First-principles data

transition-state theory on r2SCAN+rVV10 (no better than guessing on published processes) predicts that the initial uptake of Hf(NO3)4 with no inhibitor on Co(0001) (clean) vs. a-SiO$_{2}$ (4.1 OH nm⁻²) (precursor at 10 Pa) (remark: this method missed its lab check on sticking probabilities; first steps on ideal surfaces, not a film's selectivity; one patch of a glass that a learned potential made; the limits are for a further step that takes 1 s or no time; the slab has a lower form; this approach missed its lab check on selectivity; uptake on Co(0001) may be too high) has a lower limit of log10 of the uptake rate on Co(0001) over that on SiO2 (150 °C) of 0.0 and a upper limit of log10 of the uptake rate on Co(0001) over that on SiO2 (150 °C) of 1.8.